reduced-density amorphous InGaZnO4 (ρ = 4.75 g cm⁻³), O atom (bonded to 2 In and 2 Zn; 3.93 Å from the defect) at an O vacancy (charge 0; the missing O was bonded to 3 In; nearest metals In at 1.8 Å, In at 1.9 Å, In at 2.3 Å, Ga at 3.2 Å and Zn at 3.6 Å) by LAK on r²SCAN geometries (remark: such values missed their lab check; a learned potential made the glass) → ¹⁷O quadrupolar coupling constant C_Q 2.05 MHz